We ran HSE06 + spin-orbit coupling on hole carriers in IrSbP in P21/c and found that its thermopower S with 1e+18 carriers/cm³ at 600 K is 621 μV/K, its thermopower S with 1e+19 carriers/cm³ at 600 K is 424 μV/K, its thermopower S with 1e+20 carriers/cm³ at 600 K is 237 μV/K and its thermopower S with 1e+21 carriers/cm³ at 600 K is 89 μV/K.
When free carriers (electrons) in monoclinic Bi2O3 is calculated with HSE06 + spin-orbit coupling, the thermopower S with 1e+18 carriers/cm³ at 600 K is -647 μV/K, the thermopower S with 1e+19 carriers/cm³ at 600 K is -449 μV/K, the thermopower S with 1e+20 carriers/cm³ at 600 K is -260 μV/K and the thermopower S with 1e+21 carriers/cm³ at 600 K is -100 μV/K.
When electrons in HgCd2O3 in Imm2 is calculated with r2SCAN + spin-orbit coupling (remark: The undoped crystal's own electrons and holes change the coefficient by 10 μV/K or more up to 10¹⁹ per cm³ at 300 K, up to 10¹⁹ at 600 K and up to 10²⁰ at 900 K, and the second set's often at heavier doping and lower temperature too. Those values hang on the gap, and on giving electrons and holes the same relaxation time. r2SCAN usually makes a gap too narrow. HSE06 gives these bands a gap of 0.29 eV), the thermopower S with 1e+18 carriers/cm³ at 600 K is -65 μV/K, the thermopower S with 1e+19 carriers/cm³ at 600 K is -74 μV/K and the thermopower S with 1e+20 carriers/cm³ at 600 K is -81 μV/K.
When free carriers (electrons) in PdBaSi in P213 is calculated with HSE06 + spin-orbit coupling, the thermopower S with 1e+18 carriers/cm³ at 600 K is 16 μV/K, the thermopower S with 1e+19 carriers/cm³ at 600 K is 16 μV/K, the thermopower S with 1e+20 carriers/cm³ at 600 K is 15 μV/K and the thermopower S with 1e+21 carriers/cm³ at 600 K is 11 μV/K.
When holes in C6H12Cl2GeSe2 in Cmc21 is calculated with r2SCAN + spin-orbit coupling, the thermopower S with 1e+18 carriers/cm³ at 600 K is 710 μV/K, the thermopower S with 1e+19 carriers/cm³ at 600 K is 511 μV/K, the thermopower S with 1e+20 carriers/cm³ at 600 K is 312 μV/K and the thermopower S with 1e+21 carriers/cm³ at 600 K is 104 μV/K.
When hole carriers in Ag2SO3 in P21/c is calculated with HSE06 + spin-orbit coupling, the thermopower S with 1e+18 carriers/cm³ at 600 K is 706 μV/K, the thermopower S with 1e+19 carriers/cm³ at 600 K is 508 μV/K, the thermopower S with 1e+20 carriers/cm³ at 600 K is 311 μV/K and the thermopower S with 1e+21 carriers/cm³ at 600 K is 130 μV/K.
We ran r2SCAN + spin-orbit coupling on free carriers (electrons) in Al2ZnB28 in P1 (remark: The undoped crystal's own electrons and holes change the coefficient by 10 μV/K or more up to 10¹⁹ per cm³ at 900 K, and the second set's often at heavier doping and lower temperature too. Those values hang on the gap, and on giving electrons and holes the same relaxation time. r2SCAN usually makes a gap too narrow. HSE06 gives these bands a gap of 1.27 eV) and found that its thermopower S with 1e+18 carriers/cm³ at 600 K is -641 μV/K, its thermopower S with 1e+19 carriers/cm³ at 600 K is -450 μV/K, its thermopower S with 1e+20 carriers/cm³ at 600 K is -256 μV/K and its thermopower S with 1e+21 carriers/cm³ at 600 K is -73 μV/K.
We ran HSE06 + spin-orbit coupling on holes in Ba4RhSbO8 in Cmmm and found that its thermopower S with 1e+18 carriers/cm³ at 600 K is 741 μV/K, its thermopower S with 1e+19 carriers/cm³ at 600 K is 543 μV/K, its thermopower S with 1e+20 carriers/cm³ at 600 K is 347 μV/K and its thermopower S with 1e+21 carriers/cm³ at 600 K is 163 μV/K.